DFT results

* tetragonal Zr₃CdN₄ (space group I4/mmm): GGA-PBEsol formation energy -1.31 eV per atom
* orthorhombic MgAgCa₂ (space group Amm2): MS-PBEl formation energy -0.17 eV per atom
* rhombohedral CsNO₃ (space group R32): RPA@r2SCAN (remark: doubtful: it includes the strain energy of another functional's geometry) formation energy -0.96 eV per atom; vs experiment: CsNO3 (P31): formation enthalpy -121.14 kcal/mol (298 K)
* GaSc4N5 (space group I4/m): GGA-PBEsol formation energy -1.67 eV per atom
* tetragonal LiNaS (space group P4₂/mmc): PET-MAD-S 1.6 (machine-learned potential) formation energy -1.34 eV per atom
* monoclinic PbMgS₂ (space group C2/m): MS1 formation energy -0.95 eV per atom
* Li2GeSe3 (space group Imm2): r2SCAN+SOC formation energy -0.89 eV per atom
* cubic Fe₄VNb₃Sb₄ (space group P-43m): PET-OMat-S (machine-learned potential) formation energy -0.29 eV per atom